When zinc blende Al0.67Sc0.33N with Ca on 4.17% of the cation sites and Si on 4.17% of the cation sites (stress-free, one quasi-random Al28Sc16Si2Ca2N48 cell) is calculated with DFT (LDA) (remark: not checked against measurements), the ΔE relative to wurtzite is 99.9 meV per formula unit. When zinc blende Ga0.75Sc0.25N with Y on 12.5% of the cation sites (stress-free, one quasi-random Ga30Sc12Y6N48 cell) is calculated with DFT (LDA) (remark: not checked against measurements), the ΔE relative to wurtzite is 72.5 meV per formula unit. We ran r²SCAN+rVV10 on the rock-salt phase of GaN containing 8.33 at.% Mg (cation basis) and 8.33 at.% O (anion basis) (no applied stress, one SQS realization with cell contents Ga$_{44}$Mg$_4$N$_{44}$O$_4$) (remark: this method missed its lab check) and found that its ΔE relative to wurtzite is 737.3 meV per formula unit. When cubic zinc-blende GaN with 25% of the cations substituted by In (no applied stress, one SQS realization with cell contents Ga$_{36}$In$_{12}$N$_{48}$) is calculated with DFT (LDA) (remark: not checked against measurements), the ΔE relative to wurtzite is 15.0 meV per formula unit. When rock-salt AlN co-doped with 16.7 at.% Zn and 16.7 at.% Hf (cation basis) (no applied stress, one SQS realization with cell contents Al$_{32}$Zn$_8$Hf$_8$N$_{48}$) is calculated with r²SCAN+rVV10 (remark: this method missed its lab check), the ΔE relative to wurtzite is 247.2 meV per formula unit. We ran HSE06 on r²SCAN+rVV10 geometries on cubic zinc-blende GaN with 16.7% of the cations substituted by Nd (no applied stress, one SQS realization with cell contents Ga$_{40}$Nd$_8$N$_{48}$) (remark: not checked against measurements) and found that its ΔE relative to wurtzite is 49.5 meV per formula unit. We ran r²SCAN+rVV10 on rock salt AlN with B on 8.33% of the cation sites (stress-free, one quasi-random Al44B4N48 cell) (remark: this method missed its lab check) and found that its ΔE relative to wurtzite is 378.7 meV per formula unit. When cubic rocksalt (B1) Zn$_{0.67}$Mg$_{0.33}$O with 8.33% beryllium substitution on the cation sublattice (no applied stress, one SQS realization with cell contents Zn$_{28}$Mg$_{16}$Be$_4$O$_{48}$) is calculated with DFT (LDA) (remark: the same calculation in r2SCAN+rVV10 missed its lab check), the ΔE relative to wurtzite is 103.8 meV per formula unit. We ran HSE06 on r²SCAN+rVV10 geometries on cubic zinc-blende ZnO with 16.7% of the cations substituted by Cd (no applied stress, one SQS realization with cell contents Zn$_{40}$Cd$_8$O$_{48}$) (remark: not checked against measurements) and found that its ΔE relative to wurtzite is 23.1 meV per formula unit. We ran HSE06 on r²SCAN+rVV10 geometries on zinc blende GaN with Zn on 8.33% of the cation sites and O on 8.33% of the anion sites (stress-free, one quasi-random Ga44Zn4N44O4 cell) (remark: not checked against measurements) and found that its ΔE relative to wurtzite is 13.1 meV per formula unit. When layered hexagonal Ga$_{0.75}$Sc$_{0.25}$N doped with 25 cat% Al, held flat (no applied stress, one SQS realization with cell contents Ga$_{24}$Sc$_{12}$Al$_{12}$N$_{48}$) is calculated with HSE06 on r²SCAN+rVV10 geometries (remark: not checked against measurements), the ΔE relative to wurtzite is 228.3 meV per formula unit. We ran DFT-r2SCAN on rock-salt GaN co-doped with 12.5 at.% Zn and 12.5 at.% Ti (cation basis) (no applied stress, one SQS realization with cell contents Ga$_{36}$Zn$_6$Ti$_6$N$_{48}$) (remark: the same calculation in r2SCAN+rVV10 missed its lab check) and found that its ΔE relative to wurtzite is 689.4 meV per formula unit. When rock-salt AlN co-doped with 33.3 at.% Zn and 16.7 at.% V (cation basis) (no applied stress, one SQS realization with cell contents Al$_{24}$Zn$_{16}$V$_8$N$_{48}$) is calculated with DFT-PBEsol (remark: the same calculation in r2SCAN+rVV10 missed its lab check), the ΔE relative to wurtzite is 268.6 meV per formula unit. We ran r²SCAN+rVV10 on layered hexagonal GaN doped with 20.8 cat% Sc, held flat (no applied stress, one SQS realization with cell contents Ga$_{38}$Sc$_{10}$N$_{48}$) (remark: not checked against measurements) and found that its ΔE relative to wurtzite is 303.8 meV per formula unit. We ran DFT (LDA) on rock-salt GaN co-doped with 33.3 at.% Zn and 16.7 at.% Nb (cation basis) (no applied stress, one SQS realization with cell contents Ga$_{24}$Zn$_{16}$Nb$_8$N$_{48}$) (remark: the same calculation in r2SCAN+rVV10 missed its lab check) and found that its ΔE relative to wurtzite is 466.5 meV per formula unit. We ran DFT (LDA) on cubic zinc-blende GaN with 16.7% of the cations substituted by Lu (no applied stress, one SQS realization with cell contents Ga$_{40}$Lu$_8$N$_{48}$) (remark: not checked against measurements) and found that its ΔE relative to wurtzite is 34.0 meV per formula unit. When rock salt Al0.75Sc0.25N with Gd on 8.33% of the cation sites (stress-free, one quasi-random Al32Sc12Gd4N48 cell) is calculated with r²SCAN+rVV10 (remark: this method missed its lab check), the ΔE relative to wurtzite is 219.8 meV per formula unit. We ran r²SCAN+rVV10 on La-alloyed AlN in the layered hexagonal phase (layers held flat, 8.33% La on cation sites, ordered in full columns along c) (Al$_{44}$La$_4$N$_{48}$ supercell, cell shape and volume relaxed to zero stress) (remark: not checked against measurements) and found that its ΔE relative to wurtzite is 298.8 meV per formula unit. We ran r²SCAN+rVV10 on the rock-salt phase of AlN containing 4.17 at.% Be (cation basis) and 4.17 at.% O (anion basis) (no applied stress, one SQS realization with cell contents Al$_{46}$Be$_2$N$_{46}$O$_2$) (remark: this method missed its lab check) and found that its ΔE relative to wurtzite is 309.1 meV per formula unit. When layered hexagonal AlN (layers constrained to be planar) with 8.33% of the cations replaced by In atoms that fill adjacent basal planes one after another (Al$_{44}$In$_4$N$_{48}$ supercell, cell shape and volume relaxed to zero stress) is calculated with DFT (LDA) (remark: not checked against measurements), the ΔE relative to wurtzite is 240.6 meV per formula unit. We ran r²SCAN+rVV10 on vacancy-compensated Ti-doped ZnO in the layered hexagonal phase, kept flat, with 2.08% Ti and 2.08% vacancies per cation site (no applied stress, one SQS realization with cell contents Zn$_{46}$TiO$_{48}$) (remark: not checked against measurements) and found that its ΔE relative to wurtzite is 88.2 meV per formula unit. We ran HSE06 on r²SCAN+rVV10 geometries on rocksalt-structured Al$_{0.67}$Sc$_{0.33}$N with substitutional Ge (18.8% of cation sites) and charge-compensating cation vacancies (6.25% of cation sites) (no applied stress, one SQS realization with cell contents Al$_{20}$Sc$_{16}$Ge$_9$N$_{48}$) (remark: the same calculation in r2SCAN+rVV10 missed its lab check) and found that its ΔE relative to wurtzite is 152.8 meV per formula unit. We ran DFT (LDA) on zinc blende AlN with Ca on 12.5% of the cation sites and Hf on 12.5% of the cation sites (stress-free, one quasi-random Al36Ca6Hf6N48 cell) (remark: not checked against measurements) and found that its ΔE relative to wurtzite is 71.2 meV per formula unit. When cubic zinc-blende AlN with 6.25% of the cations substituted by B (no applied stress, one SQS realization with cell contents Al$_{45}$B$_3$N$_{48}$) is calculated with HSE06 on r²SCAN+rVV10 geometries (remark: not checked against measurements), the ΔE relative to wurtzite is 49.5 meV per formula unit. When rock-salt AlN co-doped with 16.7 at.% Li and 16.7 at.% V (cation basis) (no applied stress, one SQS realization with cell contents Al$_{32}$Li$_8$V$_8$N$_{48}$) is calculated with DFT-r2SCAN (remark: the same calculation in r2SCAN+rVV10 missed its lab check; a structure wasn't relaxed in its final electronic state; a structure has almost no gap, so the k-mesh may be too coarse; sensitive to the k-mesh or electronic state), the ΔE relative to wurtzite is 42.5 meV per formula unit. We ran DFT-PBEsol on layered hexagonal (held flat) Al0.67Sc0.33N with Hf on 12.5% of the cation sites and compensating vacancies on 4.17% of the cation sites (stress-free, one quasi-random Al24Sc16Hf6N48 cell) (remark: not checked against measurements) and found that its ΔE relative to wurtzite is 14.8 meV per formula unit. We ran DFT-PBEsol on layered hexagonal (held flat) ZnO with Sr on 16.7% of the cation sites (stress-free, one quasi-random Zn40Sr8O48 cell) (remark: not checked against measurements) and found that its ΔE relative to wurtzite is 131.8 meV per formula unit. We ran HSE06 on r²SCAN+rVV10 geometries on rock-salt Al$_{0.75}$Sc$_{0.25}$N with 6.25% of the cations replaced by Be and 2.08% of the N atoms removed for charge neutrality (no applied stress, one SQS realization with cell contents Al$_{33}$Sc$_{12}$Be$_3$N$_{47}$) (remark: the same calculation in r2SCAN+rVV10 missed its lab check) and found that its ΔE relative to wurtzite is 163.3 meV per formula unit. We ran DFT-r2SCAN on cubic rocksalt (B1) Al$_{0.75}$Sc$_{0.25}$N with 12.5% gadolinium substitution on the cation sublattice (no applied stress, one SQS realization with cell contents Al$_{30}$Sc$_{12}$Gd$_6$N$_{48}$) (remark: the same calculation in r2SCAN+rVV10 missed its lab check) and found that its ΔE relative to wurtzite is 253.0 meV per formula unit. When vacancy-compensated Zr-doped AlN in the layered hexagonal phase, kept flat, with 18.8% Zr and 6.25% vacancies per cation site (no applied stress, one SQS realization with cell contents Al$_{36}$Zr$_9$N$_{48}$) is calculated with DFT-PBEsol (remark: not checked against measurements), the ΔE relative to wurtzite is 70.8 meV per formula unit. When zb-GaN:Zn,Ta with Zn on 16.7% and Ta on 8.33% of cation sites (no applied stress, one SQS realization with cell contents Ga$_{36}$Zn$_8$Ta$_4$N$_{48}$) is calculated with r²SCAN+rVV10 (remark: not checked against measurements), the ΔE relative to wurtzite is 61.7 meV per formula unit. We ran DFT-PBEsol on zb-Al$_{0.75}$Sc$_{0.25}$N:Zn,Si with Zn on 2.08% and Si on 2.08% of cation sites (no applied stress, one SQS realization with cell contents Al$_{34}$Sc$_{12}$SiZnN$_{48}$) (remark: not checked against measurements) and found that its ΔE relative to wurtzite is 91.2 meV per formula unit.